Calculations on an O atom (bonded to 2 Ga and 2 Zn at 1.87 to 2.36 Å) in a-InGaZnO₄ (quenched structure 5, no defects) with HSE06 on r2SCAN geometries (remark: such values missed their lab check; a learned potential made the glass) yield a C_Q(¹⁷O) of -3.66 MHz. Calculations on the etch step *HfCl3 + HCl(g) → *HfCl3-Cl + H (on 1 O) (HCl splitting its H-Cl bond) on chlorinated monoclinic HfO₂(1̄11) bearing 2.3 terminal Cl nm⁻² and 6.9 bridging Cl nm⁻² (1.31 nm² surface cell) with RPBE//r2SCAN+rVV10 (remark: not checked against measurements; includes the strain of a crowded layer) yield an adsorption energy of the reactant in the initial state, negative when bound of 0.04 eV and a reaction energy referenced to the separated reactants of 1.62 eV. With DD-r2SCAN, we obtain for lithium in an interstitial position (Liᵢ) in α-quartz silicon(IV) oxide (M_tot = 1 μ_B at q = 0, M_tot = 0 μ_B at q = -1) (remark: one charge is never the lowest (negative U)) a configuration coordinate displacement ΔQ for the 0/-1 transition of 11.65 amu^½ Å and a max. atomic displacement, 0/-1 of 1.47 angstrom. With r2SCAN, we obtain for the B atom at the [11̄00]-axis symmetric tilt grain boundary on the (112̄2) plane of hcp Ru (1 solute atom per 0.95 nm²) (remark: not checked against measurements; the host has moments that may be an artifact) a solute energy at the most stable free-surface site on either side of the fracture, relative to interstitial solution in bulk Ru (negative = segregates) of -1.97 eV.